Calculated properties

HISS gives a Ge vacancy near the interface of SiO2 on Si0.5Ge0.5(001) strained to Si (2.0 Å into the Si0.5Ge0.5 from interface 2, at a site bonded to 1 Ge + 3 Si) (remark: one site in one model; shallow levels aren't counted; the defect moves or rebonds away from this site; includes a wider rearrangement of the stack) a lowest-energy charge state over the entire Si0.5Ge0.5 bandgap of 0.00 e.
r2SCAN with a full core hole predicts that an O atom (of a hydroxyl; neighbours In at 2.13 Å (which has 6 O), Ga at 2.20 Å (5 O), In at 2.25 Å (6 O); H at 0.974 Å; 0.97 Å from the defect) at interstitial H (charge +1; as a hydroxyl; nearest metals Ga at 2.2 Å, In at 2.6 Å, In at 2.6 Å, In at 2.7 Å and In at 2.7 Å) in amorphous In-Ga oxide (In:Ga = 3:1) (1 eV broadening, energy scale calibrated to ZnO's measured peak) (remark: such values missed their lab check; a learned potential made the glass) has an O K-edge XANES onset energy at σ = 0.25 Mb of 533.37 eV, an absorption-weighted mean photon energy ⟨E⟩ at the O K edge from 528 to 548 eV of 539.78 eV, an O K-edge XANES peak energy (peak 1 of 5) of 535.4 eV, an E_peak (O K-edge XAS, 2nd of 5 peaks) of 537.5 eV, a hν at O K-edge XAS peak 3 of 5 of 540.0 eV and an O K-edge XANES peak energy (peak 4 of 5) of 542.0 eV.
GGA-PBEsol gives a single Ir adatom at an Co-substituted B-type step of Ir(111), with every second edge atom replaced by Co (remark: the adatom is metastable, as it's lower once it enters or rearranges the surface; the added element's arrangement is assumed) an E_step − E_terrace (adatom at the lower step edge) of -1.045 eV.
TASK predicts that substitutional C at the O site with added H near the interface between amorphous Al2O3 and bixbyite In2O3(001) (at a depth of 0.4 Å in amorphous Al2O3 from interface 1) (remark: one site in one model; a metastable level in HSE06; the same calculation in HSE06 missed its lab check) has an ε(+1/0) above EV of bixbyite In2O3 of 0.96 eV and an ε(0/-1) above EV of bixbyite In2O3 of 1.73 eV.
r2SCAN ΔSCF on HSE06 geometries gives a Ga atom (bonded to 3 O at 1.79 to 1.83 Å and 1 F at 1.91 Å; bonded to the added F; 0.4 Å into the amorphous InGaZnO4 from the interface) at an O vacancy with added F (charge +1; 0.9 Å into the amorphous Al2O3 from the interface) in a stack of a-Al2O3-coated a-InGaZnO4 (remark: atoms' shifts narrowly missed their lab check; one small model of the interface; includes a wider rearrangement of the stack; atoms move off their sites) a Ga 2p binding energy shift with respect to the same atom without the defect of 0.53 eV.
LAK on r2SCAN geometries predicts that an O atom (bonded to 2 Ga and 1 Zn; 2.31 Å from the defect) at interstitial H (charge +1; as a hydroxyl; nearest metals Ga at 2.3 Å, Zn at 2.6 Å, Zn at 2.6 Å, Ga at 3.1 Å and Zn at 3.1 Å) in amorphous Ga-Zn oxide (Ga:Zn = 2:1) (remark: such values missed their lab check; a learned potential made the glass) has a ¹⁷O quadrupolar coupling constant C_Q of 3.92 MHz.
rev-vdW-DF2 gives an ordered monolayer of the thiol C6H6S (R-SH → RS* + ½ H2, R = phenyl) on clean Rh(111) (3.22 molecules/nm², 1 per cell) (remark: this kind of calculation missed its lab check) a film thickness from the topmost atom of the uncoated substrate to the topmost atom of the monolayer, ignoring hydrogen of 4.0 Å.
r2SCAN meta-GGA predicts that an O atom (bonded to 3 Ga and 1 Zn; 3.90 Å from the defect) at interstitial H (charge +1; as a hydroxyl; nearest metals Ga at 2.4 Å, Ga at 2.5 Å, Ga at 2.7 Å, Ga at 3.1 Å and Ga at 3.4 Å) in amorphous oxide of Ga and Zn in the atomic ratio 5:1 (remark: not checked against measurements; a learned potential made the glass; includes a lasting rearrangement of the glass; without the cell's charged background, about 0.2 eV higher per unit of positive charge; with the core hole its sign may differ) has an O 1s binding energy shift in the initial-state approximation, relative to the O mean in the pristine film of 0.92 eV and a defect-induced initial-state shift in the O 1s binding energy of the same atom of 0.06 eV.
r2SCAN meta-GGA predicts that a Ga atom (bonded to 4 O; 2.33 Å from the defect) at an O vacancy with two H 4.0 and 5.8 Å away (charge +2; as one H on metal and a hydroxyl; the missing O was bonded to 3 Ga; the metals nearest to the vacant site are Ga at 2.1 Å, Ga at 2.2 Å, Ga at 2.6 Å, Ga at 2.8 Å and Ga at 3.0 Å) in amorphous oxide of In and Ga in the atomic ratio 1:5 (remark: not checked against measurements; a learned potential made the glass; includes a lasting rearrangement of the glass; without the cell's charged background, about 0.2 eV higher per unit of positive charge; with the core hole its sign may differ) has a Ga 1s binding energy shift in the initial-state approximation, relative to the Ga mean in the pristine film of 0.27 eV and a defect-induced initial-state shift in the Ga 1s binding energy of the same atom of 0.19 eV.
r2SCAN on HSE06 geometries gives Ti on Hf's site next to interstitial H in HfO2 in Pca21 (charge +2, spin 1/2, about C1 symmetry, nucleus: O with 1 Ti at 1.89 Å and 2 Hf at 2.23 to 2.55 Å, 2.23 Å from the atom with the most spin) (remark: the electron may be partly the host's own; in a test radical the isotropic part was over 25% off the all-electron value) an isotropic hyperfine parameter a for ¹⁷O of -70.5 MHz and an axial component of the ¹⁷O hyperfine tensor, (A∥ − A_iso)/2 of -69.3 MHz.
rev-vdW-DF2 predicts that the reaction Co(CH3CH(CH3)NCHCHNC(CH3)CH3)(iPr-dad)* → Co(iPr-dad)* + CH3CH(CH3)NCHCHNC(CH3)CH3* on Al/Co-terminated CoAl(110) (iPr-dad: 1,4-diisopropyl-1,4-diazabutadiene) (remark: this method missed its lab check; the program warned about an electronic state; the barrier may be far too high, as the path may not begin at the reactant's lowest pose) has a transition-state energy relative to the adsorbed reactant of 1.08 eV.
HISS predicts that N-on-O substitutional defect near the amorphous HfO2/amorphous In3GaZn2O8 heterointerface (at a depth of 0.5 Å in amorphous In3GaZn2O8 from interface 1) (remark: one site in one model; a metastable level in HSE06; includes a wider rearrangement of the stack; its depth differs with its charge; the same calculation in HSE06 missed its lab check) has a (+4/+3) charge transition level above the VBM of amorphous In3GaZn2O8 of 1.89 eV.
HISS predicts that Co on Ti's site in tetragonal SrTiO3 in I4/mcm (net spin 3 μB at charge 0 and 4 μB at charge -1, in a metastable form at charge 0) (remark: depends on the cell's size; may include a distortion of the host itself; from an extrapolated curve; such values missed their lab check) has a lattice relaxation energy in charge state 0, starting from the relaxed structure of charge state -1 of 1.27 eV and a HR factor, q = 0, starting at the q = -1 geometry of 32.
GGA-PBEsol predicts that interfacial Al at coincident Mo(110)/Ti(0001) (one impurity atom per 1.05 nm², near-coincidence match of 15:14 surface cells, in-plane rotation 0.4°, misfit accommodated by straining the titanium 1.4% and -0.6%) (remark: not checked against measurements; an idealized interface, with no sites tried inside the Ti; the partner has distorted; a lower, rearranged form isn't counted; may depend strongly on the coverage) has an E_seg at the most favorable segregation site, relative to a substitutional site in bulk Mo (negative if bound) of -0.76 eV.
HSE06 on r2SCAN geometries gives an In atom (bonded to 4 O; to 5 O without the defect; 2.87 Å from the defect) at an O vacancy (charge +2; the missing O was bonded to 2 In and 2 Ga; nearest metals Ga at 2.4 Å, In at 2.5 Å, Ga at 2.6 Å, In at 2.9 Å and In at 3.6 Å) in amorphous In-Ga-Zn oxide (In:Ga:Zn = 2:3:1) (remark: such values missed their lab check, which had only other elements; a learned potential made the glass) a ¹¹⁵In quadrupolar coupling constant C_Q of 327 MHz.
HSE06 hybrid DFT gives As on the Ga site near the interface of Al2O3 on As-terminated In0.5Ga0.5As(001) (5.4 Å into the In0.5Ga0.5As from interface 2, lower As-terminated (001) In0.5Ga0.5As surface against Al2O3, 4 As nearest neighbours) (remark: one site in one model; one charge is only metastable; not converged with the cell's size; this method missed its lab check; includes rebonding) a mass-weighted structural difference between the equilibrium geometries in charge states 0 and -2 of 17.0 amu^½ Å.
r2SCAN with half a core hole predicts that the O atom (of those within 4 Å) whose 1s level changes most at an O vacancy (charge 0) in amorphous oxide of In and Zn in the atomic ratio 1:5 (remark: such values missed their lab check; a learned potential made the glass; some sites may ionize in a larger cell; some sites include a lasting rearrangement of the glass) has an O K-edge onset shift relative to the same atom without the defect, averaged over 24 sites of -0.34 eV, a lowest value over 24 sites of the oxygen K-edge X-ray absorption onset shift, referenced to the same atom without the defect of -1.07 eV, a shift of the O K-edge absorption threshold with respect to the same atom in the absence of the defect, maximum across 24 sites of 0.35 eV, a 1σ width of the distribution of O K-edge absorption onset shifts over 24 sites of 0.34 eV, an O K-edge onset shift relative to the same atom without the defect, averaged over the 9 sites bonded to 1 In and 3 Zn of -0.32 eV and a per-atom defect-induced shift of the O K-edge onset, averaged over the 8 O sites coordinated by 4 Zn of -0.24 eV.
r2SCAN-D4//ωB97X-D3(BJ) predicts that the gas-phase reaction HfCp2Cl2 + SiH(OSiH3)3 → HfHCpCl2 + Si(OSiH3)3(cyclo[CHCHCHCHCH]) (second reactant: a molecular model of a hydride; surface modeled: silica) (remark: not checked against measurements) has an activation enthalpy at 298 K relative to the separated reactants on the singlet surface of 149.1 kJ/mol.
binary-encounter-Bethe (BEB) theory on G0W0 levels//ωB97X-D3(BJ) gives gaseous SiMe2(OH)2 (name: dihydroxydimethylsilane) (remark: not checked against measurements) an electron-impact ionization rate constant (Maxwellian EEDF, Te = 2 eV) of 1.6e-16 m³/s, an electron-impact ionization rate constant (Maxwellian EEDF, Te = 3 eV) of 1.7e-15 m³/s, an electron-impact ionization rate constant (Maxwellian EEDF, Te = 5 eV) of 1.4e-14 m³/s and an electron-impact ionization rate constant (Maxwellian EEDF, Te = 10 eV) of 8.2e-14 m³/s.
rev-vdW-DF2//r2SCAN+rVV10 predicts that the reaction NH2(g) + H* → NH3(g) (abstraction by a radical) at a surface C atom on H-covered C(111) diamond (surface supercell of 0.88 nm²) (remark: not checked against measurements) has an adsorption energy before reaction (negative if bound) of -0.23 eV, a reaction energy with both reactants and products at infinite separation of -0.48 eV, an energy of reaction from isolated reactants to adsorbed products, before any product desorbs of -0.70 eV and a product desorption energy of 0.22 eV.
detailed balance with unit sticking on rev-vdW-DF2 predicts that MoBr3 adsorbed on Si-terminated Mo5Si3(110) (remark: this method missed its lab check on binding energies) has a common logarithm of the desorption rate coefficient k_des in s⁻¹ at 200 °C of -36.5, a common logarithm of the desorption rate coefficient k_des in s⁻¹ at 300 °C of -26.9 and a common logarithm of the desorption rate coefficient k_des in s⁻¹ at 400 °C of -20.1.
PBEsol at r2SCAN's lattice predicts that the Sc–B complex (Sc_Al–B_Al) in wurtzite AlN in P6_3mc (charge +1, Cs symmetry, local vibrational mode: the highest of 2, mainly a stretch of N-B) has a vibrational frequency in the harmonic approximation of 1041 cm-1.
r2SCAN+rVV10 predicts that the reaction Si-O + HCl → Si-Cl + H-O of one molecule with one Si-O bond in SiOₓ glass (x = 1.5, simulated as Si44O66) (single bond of length 1.66 Å chosen for a low saddle-point energy, nearest neighbours 2 O and 2 Si for the attacked Si and 2 Si for the leaving O, angle at the latter 145°) (remark: the glass is a bond-switching model) has a zero-point energy correction to the pre-reaction complex energy (relative to the free gas and the empty glass) of 0.05 eV and a ZPE(products) − ZPE(free reactant molecule) − ZPE(empty glass) of 0.13 eV.
r2SCAN meta-GGA gives Si_In at the P core of the perfect 60° dislocation in cubic InP in F-43m (Burgers vector 1/2⟨110⟩, line along ⟨110⟩, glide plane (111), core structure: glide set, with a 5/7 ring and a single period, one defect per 16.7 Å of line) (remark: this method missed its lab check in Si; includes the potential of a charged line, which depends on the cell) a defect–dislocation interaction energy, attraction counted as positive, Fermi energy 0.53 eV above the valence band edge of 0.80 eV and a defect–dislocation interaction energy, attraction counted as positive, Fermi energy 0.89 eV above the valence band edge of 0.80 eV.
HSE06 on r2SCAN geometries gives an O vacancy holding one H (charge 0; as H on metal; the missing O was bonded to 1 In and 2 Ga; nearest metals In at 2.1 Å, Ga at 2.1 Å, Ga at 2.2 Å, Ga at 3.1 Å and In at 3.4 Å) in amorphous oxide of In and Ga in the atomic ratio 1:1 (remark: not checked against measurements; a learned potential made the glass; this form is never the stable one in HSE06) a standard deviation of the full EPR spectrum due to In, Ga and H hyperfine splittings of 641.2 mT, an overall ESR hyperfine broadening from In, Ga and H nuclei (standard deviation σ, single dominant nucleus excluded) of 17.7 mT and a spin delocalization (participation ratio, fraction of the ~180-atom cell) of 0.022.
HISS gives interstitial O near the interface of amorphous SiO2 on amorphous InGaZnO4 (model 2) (1.9 Å into the amorphous SiO2 from interface 2, bonded to 1 O at charge +1, bonded to 1 In + 1 Si at charge -2, Fermi level at the VBM of amorphous InGaZnO4, against O2 molecules) (remark: one site in one model; includes a wider rearrangement of the stack; the defect moves or rebonds away from this site; not converged with the cell's size; not checked against measurements) an E_f (q = -1) of 3.79 eV and an E_f (q = -2) of 5.39 eV.
rev-vdW-DF2//r2SCAN+rVV10 gives the reaction Zr(NH2)3* + F* → Zr vacancy + ZrF(NH2)3(g) at a top Zr atom (originally bonded to 6 F; already out on the surface, 6.4 Å from its lattice site) on fluorinated monoclinic ZrO2(-111), with 18.0 F per nm² (in a rebuilt form of the surface, 1.33 nm² cell) (remark: not checked against measurements; includes a rearrangement of the surface; the surface has many rebuilt forms, and lower ones may exist; the surface is metastable, as it has a lower form) an etch product desorption energy of 3.52 eV.
r2SCAN+rVV10 predicts that monoclinic (P21/c) Hf0.5Zr0.5O2 where Sc occupies 3.12% of the cation sites and H occupies 1.56% of the anion sites (fully relaxed, single Zr16Hf15ScO63H SQS) (remark: not checked against measurements) has an isotropic aggregate bulk modulus, (KV + KR)/2 of 185 GPa and a Hill shear modulus, GH of 97 GPa.
r2SCAN meta-GGA predicts that Cr on Ga's site in zinc-blende GaAs in F-43m (in its lowest form at each charge) has a lowest eigenvalue of the elastic dipole tensor in charge state 0 (positive for lattice expansion) of -2.1 eV, a P2 (q = 0), elastic dipole tensor eigenvalue with P1 ≤ P2 ≤ P3 (positive for expansion) of -1.6 eV and a maximum eigenvalue of the elastic dipole tensor Pij for q = 0 (positive = expansive) of 4.5 eV.
HSE06 on r2SCAN+rVV10 geometries predicts that Pca2₁ HfO2 with 6.25% Li on cation sites, compensated by vacancies on 4.69% of O sites (zero pressure, single Hf30Li2O61 SQS realization, uniform (no nucleation or domain walls) switching via Pbcm with through-plane O displacement past the cations) has a calculated band-gap energy (at the transition state) of 5.0 eV.
HSE06 hybrid DFT predicts that substitutional K on the Ga site (K_Ga) in zinc-blende GaSb (remark: an unsure finite-size correction; spin-orbit coupling matters here, and is left out; not converged with the cell's size) has a (0/-2) CTL above the VBM of 0.35 eV and a (0/-2) CTL below the CBM of 0.53 eV.
ωB97M-V//r2SCAN+rVV10 gives the ligand transfer O* + TiF4 → O-TiF3* + F*, which hands F to a top Zr atom (originally bonded to 6 O) on adsorbate-free m-ZrO2(-111) (cell area 1.33 nm²) (remark: not checked against measurements) an activation energy from the adsorbed state of 0.34 eV, an apparent activation barrier relative to the separated reactants of -2.67 eV, a reverse reaction barrier of 0.15 eV and an overall activation energy, taken as the largest climb from any state to a later one of 0.34 eV.